First-principles data

ordered PtGe₀.₅Si₀.₅ (#31) by LDA -> density of states within about 0.4 eV of the Fermi energy 0.254 states/eV per atom